Calculated properties

Cd2 Li1 Pd1 [Fm-3m]
functional: DFT (PBEsol)
theoretical density: 8.46 g/cm³
density of states at the Fermi level: 0.32 per eV per atom

Hg2 Mn4 P6 Sr3 [C2/m]
functional: r²SCAN+rVV10
theoretical density: 5.64 g/cm³
E_compound − E_competing phases: 104 meV atom⁻¹
cohesive energy per atom: 3.57 eV atom⁻¹

Ag1 Br1 H3 N1 [P21/m]
functional: r²SCAN+D4
theoretical density: 4.17 g/cm³
E_compound − E_competing phases: 57 meV atom⁻¹

Be2 Ir1 Ru1 [Fm-3m]
functional: r2SCAN meta-GGA
theoretical density: 12.08 g/cm³
E_compound − E_competing phases: 90 meV atom⁻¹
cohesive energy per atom: 5.63 eV atom⁻¹
density of states at the Fermi level: 0.71 per eV per atom

B20 cobalt monosilicide [P213]
functional: r2SCAN meta-GGA
theoretical density: 6.86 g/cm³
E_compound − E_competing phases: -105 meV atom⁻¹
cohesive energy per atom: 5.18 eV atom⁻¹
density of states at the Fermi level: 0.14 per eV per atom
expt.: density = 6.6 g/cm³ (cubic)

CoAlSb [F-43m]
functional: DFT (PBEsol)
theoretical density: 7.00 g/cm³
density of states at the Fermi level: 0.46 per eV per atom

rubidium cyanate (RbOCN) [P4/nmm]
functional: r2SCAN meta-GGA
theoretical density: 2.80 g/cm³
cohesive energy per atom: 5.07 eV atom⁻¹

sodium hexafluoroscandate (Na3ScF6) [Fm-3m]
functional: r²SCAN+rVV10
theoretical density: 2.70 g/cm³
E_compound − E_competing phases: 124 meV atom⁻¹
cohesive energy per atom: 4.72 eV atom⁻¹
expt.: Na3ScF6 (β, P21/c): density = 2.87 g/cm³ (X-ray density, X-ray diffraction)

KSmHf2O6 [Pmn21]
functional: r2SCAN meta-GGA
theoretical density: 8.02 g/cm³
E_compound − E_competing phases: -4 meV atom⁻¹

RbBi2F7 [Cmcm]
functional: r2SCAN meta-GGA
theoretical density: 5.92 g/cm³
E_compound − E_competing phases: 41 meV atom⁻¹
cohesive energy per atom: 3.83 eV atom⁻¹

Ga4 S4 Si1 [I-4]
functional: r²SCAN+rVV10
theoretical density: 3.72 g/cm³
E_compound − E_competing phases: 43 meV atom⁻¹
cohesive energy per atom: 3.90 eV atom⁻¹

BTON (BaTaO2N) [P4mm]
functional: r2SCAN meta-GGA
theoretical density: 8.48 g/cm³
E_compound − E_competing phases: 48 meV atom⁻¹
cohesive energy per atom: 6.70 eV atom⁻¹

Cl1 Cu1 Y1 [P-3m1]
functional: optB86b-vdW
theoretical density: 4.53 g/cm³
E_compound − E_competing phases: 50 meV atom⁻¹
density of states at the Fermi level: 0.55 per eV per atom

TlBa2TeO6 [R-3]
functional: r2SCAN meta-GGA
theoretical density: 7.38 g/cm³
E_compound − E_competing phases: 14 meV atom⁻¹
cohesive energy per atom: 4.53 eV atom⁻¹
density of states at the Fermi level: 0.13 per eV per atom

Li3Ge [R-3m]
functional: r2SCAN meta-GGA
theoretical density: 2.57 g/cm³
E_compound − E_competing phases: 73 meV atom⁻¹
cohesive energy per atom: 2.46 eV atom⁻¹
density of states at the Fermi level: 0.26 per eV per atom

H2 K1 Pt1 [P4/mmm]
functional: r2SCAN meta-GGA
theoretical density: 6.91 g/cm³
E_compound − E_competing phases: 116 meV atom⁻¹
cohesive energy per atom: 3.13 eV atom⁻¹
density of states at the Fermi level: 0.11 per eV per atom

Pb4SeBr6 [Imm2]
functional: r²SCAN+rVV10
theoretical density: 6.84 g/cm³
E_compound − E_competing phases: 28 meV atom⁻¹
cohesive energy per atom: 3.14 eV atom⁻¹
expt.: density = 6.84 g/cm³ (orthorhombic, experimental, not from X-rays)

Be2 C2 N2 Ti3 [R-3m]
functional: r2SCAN meta-GGA
theoretical density: 4.52 g/cm³
E_compound − E_competing phases: 58 meV atom⁻¹
cohesive energy per atom: 6.34 eV atom⁻¹
density of states at the Fermi level: 0.27 per eV per atom

Br1 In1 Te1 [P21/c]
functional: optB86b-vdW
theoretical density: 5.15 g/cm³
E_compound − E_competing phases: -17 meV atom⁻¹

Mo3Sb7 [Im-3m]
functional: r2SCAN meta-GGA
theoretical density: 8.51 g/cm³
E_compound − E_competing phases: 1 meV atom⁻¹
cohesive energy per atom: 3.47 eV atom⁻¹
density of states at the Fermi level: 0.90 per eV per atom

Cl2 Cs1 H1 I2 [Cm]
functional: vdW-DF-cx
theoretical density: 3.77 g/cm³

Mg4 S1 Se3 [R3m]
functional: r²SCAN+rVV10
theoretical density: 3.03 g/cm³
E_compound − E_competing phases: 40 meV atom⁻¹
cohesive energy per atom: 3.80 eV atom⁻¹

Heusler Au2MnIn
functional: r2SCAN meta-GGA
theoretical density: 13.00 g/cm³
E_compound − E_competing phases: 67 meV atom⁻¹
cohesive energy per atom: 3.37 eV atom⁻¹
density of states at the Fermi level: 0.36 per eV per atom

Ca1 Mg2 [P63/mmc]
functional: DFT (PBE)
theoretical density: 1.73 g/cm³
E_compound − E_competing phases: -48 meV atom⁻¹
cohesive energy per atom: 1.76 eV atom⁻¹
density of states at the Fermi level: 0.64 per eV per atom

As2 Be1 [I41/amd]
functional: r2SCAN meta-GGA
theoretical density: 4.67 g/cm³
E_compound − E_competing phases: 20 meV atom⁻¹
cohesive energy per atom: 3.40 eV atom⁻¹

xenotime-type lanthanum(III) phosphate
functional: r2SCAN meta-GGA
theoretical density: 4.69 g/cm³
E_compound − E_competing phases: 42 meV atom⁻¹
cohesive energy per atom: 6.37 eV atom⁻¹
expt.: LaPO4 (monazite, P21/c): density = 5.08 g/cm³ (calculated from cell)

Be1 S2 [Pa-3]
functional: r2SCAN meta-GGA
theoretical density: 2.85 g/cm³
E_compound − E_competing phases: 307 meV atom⁻¹
cohesive energy per atom: 3.74 eV atom⁻¹

Ta2CN [R-3m]
functional: r2SCAN meta-GGA
theoretical density: 14.68 g/cm³
E_compound − E_competing phases: 121 meV atom⁻¹
cohesive energy per atom: 7.98 eV atom⁻¹
density of states at the Fermi level: 0.25 per eV per atom

TaMoRu4B4 [P1]
functional: DFT (PBE)
theoretical density: 10.72 g/cm³
E_compound − E_competing phases: 38 meV atom⁻¹
cohesive energy per atom: 7.04 eV atom⁻¹
density of states at the Fermi level: 0.73 per eV per atom

In3 Li2 P5 Zn2 [I-4m2]
functional: r²SCAN+rVV10
theoretical density: 4.37 g/cm³
cohesive energy per atom: 3.15 eV atom⁻¹

K1 O4 Pd2 Rb3 [Pmm2]
functional: r2SCAN meta-GGA
theoretical density: 5.44 g/cm³
E_compound − E_competing phases: 4 meV atom⁻¹
cohesive energy per atom: 3.40 eV atom⁻¹

BaZn4As2 [Cmmm]
functional: r²SCAN+rVV10
theoretical density: 6.50 g/cm³
E_compound − E_competing phases: 137 meV atom⁻¹
cohesive energy per atom: 2.62 eV atom⁻¹
density of states at the Fermi level: 0.22 per eV per atom